First-principles data

According to transition-state theory on rev-vdW-DF2//r²SCAN+rVV10, the reaction Si-H* + SiHCl3 → Si-SiHCl2* + HCl (ligand exchange on a hydrogen-ended surface) on H-covered Si(100)-(2×1) at 1 ML (one H per dimer atom) (1.18 nm² surface cell) (remark: not checked against measurements) has a log10 r (r in s⁻¹ per free site), from the gas phase at 1 Torr and 100 °C of -18.6, a log10 r (r in s⁻¹ per free site), from the gas phase at 1 Torr and 200 °C of -14.3, a log10 r (r in s⁻¹ per free site), from the gas phase at 1 Torr and 300 °C of -11.5, a log10 r (r in s⁻¹ per free site), from the gas phase at 1 Torr and 400 °C of -9.5, a log10 k (s⁻¹) for barrier crossing from the adsorbed state, 100 °C of -10.7 and a log10 k (s⁻¹) for barrier crossing from the adsorbed state, 200 °C of -5.8.